Crystal	Case	Method	Remark	Result
layered hexagonal (held flat) AlN with Zn on 8.33% of the cation sites and Hf on 8.33% of the cation sites	clamped to the wurtzite phase's (0001) plane at -1% biaxial strain, one quasi-random Al40Zn4Hf4N48 cell	DFT (PBEsol)	not checked against measurements	lattice constant a 3.137 Å; lattice constant c 4.580 Å
Sn-alloyed polar Pca2₁ ZrO2 with Sn on 6.25% of cation sites	(001) film, in-plane biaxial strain 0%, a single quasi-random Zr30Sn2O64 configuration	r²SCAN+rVV10	not checked against measurements	lattice constant a 5.275 Å; lattice constant b 5.057 Å; lattice constant c 5.084 Å
B3-type Al0.75Sc0.25N with cation-site occupancies of 8.33% Zn and 8.33% Hf	zero stress, one Al28Sc12Hf4Zn4N48 special quasirandom structure (SQS)	DFT (PBEsol)	not checked against measurements	lattice constant a 4.554 Å
indium-doped GaN, hexagonal BN-like polymorph with planarity enforced, 8.33% cation-site doping	film constrained in plane to the (0001) net of the wurtzite phase, equibiaxial strain +3%, alloy modeled by one Ga44In4N48 SQS	r2SCAN meta-GGA	not checked against measurements	lattice constant a 3.311 Å; lattice constant c 4.854 Å